Computed values

Cu5TaZn4 [P4/mmm, #123] / DFT-r2SCAN / imaginary part of the dielectric constant due to interband transitions at 3 eV 13 / imaginary part of the dielectric constant due to interband transitions at 5 eV 7.4
FePd2Se2 [Ibam] / DFT-r2SCAN / largest local spin moment inside an integration sphere 2.75 μ_B
TlPbHgCl5 [C2/c] / r2SCAN+rVV10 / Tl 6s PDOS per atom integrated over occupied states 2.0 / band center ε_6s − E_VBM of occupied Tl states -2.97 eV / Tl 6p PDOS per atom integrated over occupied states 0.7 / Pb 6s PDOS per atom integrated over occupied states 2.0 / band center ε_6s − E_VBM of occupied Pb states -5.83 eV / Pb 6p PDOS per atom integrated over occupied states 1.2
C2H3ClCu2N4S [C2/c] / r2SCAN+rVV10 / Cl quadrupolar coupling constant CQ (absolute value) 7.57 MHz / highest zero-field quadrupole resonance frequency of the Cl nuclei 3.81 MHz
Nb2TaTi [P4/mmm, #123] / DFT-r2SCAN / volume 17.9 Å^3/atom
Ca10(PO4)6Se [P-3] / DFT-r2SCAN / average QTAIM atomic volume of Ca 12.2 Å3 / average QTAIM atomic volume of P 2.7 Å3 / average QTAIM atomic volume of O 14.9 Å3 / average QTAIM atomic volume of Se 37.3 Å3
C13H14Cl2N2O2RuS [P-1, #2] / DFT-HSE06 / calculated smallest direct band-gap energy Eg,dir 3.33 eV / calculated energy gap including spin-orbit interaction 3.30 eV
HfRuIrIn [F-43m] / DFT-r2SCAN / imaginary part of the dielectric constant due to interband transitions at 0.5 eV 22 / imaginary part of the dielectric constant due to interband transitions at 0.75 eV 16 / imaginary part of the dielectric constant due to interband transitions at 1 eV 22 / imaginary part of the dielectric constant due to interband transitions at 1.25 eV 27 / imaginary part of the dielectric constant due to interband transitions at 1.5 eV 29 / imaginary part of the dielectric constant due to interband transitions at 2 eV 24